Computed values

According to r2SCAN+rVV10, Hf4BN3 in I4/mmm has a calculated density of 13.22 g/cm^3, a cohesive energy E_c of 7.67 eV atom⁻¹ and a total DOS at the Fermi energy of 0.223 per eV per atom.
According to r2SCAN+rVV10, KNaSe in Pnma has a calculated density of 2.86 g/cm^3, a decomposition energy ΔE_d (compound minus competing phases) of -44 meV atom⁻¹ and a cohesive energy E_c of 2.91 eV atom⁻¹.
At the r2SCAN+rVV10 level, C2N2 (dicyanogen) in Pbca shows a calculated density of 1.35 g/cm^3, a decomposition energy ΔE_d (compound minus competing phases) of 748 meV atom⁻¹ and a cohesive energy E_c of 5.53 eV atom⁻¹.
According to r2SCAN, Ni3Si (trinickel silicide) in I4/mmm has a calculated density of 8.12 g/cm^3, a decomposition energy ΔE_d (compound minus competing phases) of 47 meV atom⁻¹, a cohesive energy E_c of 5.05 eV atom⁻¹ and a total DOS at the Fermi energy of 0.50 per eV per atom. Measurements on Ni3Si (cubic, Pm-3m) find a density of 7.9 g/cm³.
At the r2SCAN level, Er2Ni2In in Cmmm shows a calculated density of 9.62 g/cm^3, a decomposition energy ΔE_d (compound minus competing phases) of -36 meV atom⁻¹ and a total DOS at the Fermi energy of 0.49 per eV per atom.
At the r2SCAN level, CeNi2Cu2Al in Cmmm shows a calculated density of 7.66 g/cm^3, a decomposition energy ΔE_d (compound minus competing phases) of 23 meV atom⁻¹, a cohesive energy E_c of 4.46 eV atom⁻¹ and a total DOS at the Fermi energy of 0.94 per eV per atom.
At the r2SCAN level, Fe2Al3 in Cm (no spin) shows a calculated density of 5.28 g/cm^3, a cohesive energy E_c of 4.17 eV atom⁻¹ and a total DOS at the Fermi energy of 0.43 per eV per atom.
At the r2SCAN level, SrRh4Sb2 in P42/mnm shows a calculated density of 9.29 g/cm^3, a decomposition energy ΔE_d (compound minus competing phases) of 26 meV atom⁻¹, a cohesive energy E_c of 4.64 eV atom⁻¹ and a total DOS at the Fermi energy of 0.65 per eV per atom.
At the r2SCAN level, brownmillerite Sr2In2O5 in Ima2 shows a calculated density of 5.73 g/cm^3, a decomposition energy ΔE_d (compound minus competing phases) of 46 meV atom⁻¹ and a cohesive energy E_c of 4.87 eV atom⁻¹.
At the r2SCAN level, Mg4NiPb in P4/nbm shows a calculated density of 4.88 g/cm^3, a decomposition energy ΔE_d (compound minus competing phases) of 117 meV atom⁻¹, a cohesive energy E_c of 2.42 eV atom⁻¹ and a total DOS at the Fermi energy of 0.41 per eV per atom.
At the r2SCAN+rVV10 level, Cd4BeSe5 in I-4 shows a calculated density of 5.54 g/cm^3, a decomposition energy ΔE_d (compound minus competing phases) of 15 meV atom⁻¹ and a cohesive energy E_c of 3.03 eV atom⁻¹.
According to PBEsol, Zr6Pd7Al16 in Fm-3m has a calculated density of 6.12 g/cm^3, a decomposition energy ΔE_d (compound minus competing phases) of -27 meV atom⁻¹ and a total DOS at the Fermi energy of 0.30 per eV per atom.